Calculated properties

We ran PBEsol on Ti5Pt3 (P4/mmm) and found that its softest optical mode frequency at q = 0 (negative if unstable) is 61.26 cm⁻¹.